DFT results

[AM05] GaAlNP [Pmm2] (remark: doubtful): density of electronic states g(E) within roughly 0.2 eV on either side of the Fermi level = 0.045 states/eV per atom
[rev-vdW-DF2] tetragonal TaRu, started as P4/mmm: density of electronic states g(E) within roughly 0.2 eV on either side of the Fermi level = 0.991 states/eV per atom, average Fermi velocity = 4.906 10⁵ m/s
[DFT-PBEsol] zinc-blende FeN, +1.2% biaxial strain in the (001) plane: density of electronic states g(E) within roughly 0.2 eV on either side of the Fermi level = 0.658 states/eV per atom, average Fermi velocity = 3.631 10⁵ m/s, total energy per atom referenced to zero strain = 1.774 meV per atom, average in-plane stress (σ_xx + σ_yy)/2 (tensile > 0) = 2.964 GPa
[rSCAN] InGaNAs [No. 156]: density of electronic states g(E) within roughly 0.2 eV on either side of the Fermi level = 0.079 states/eV per atom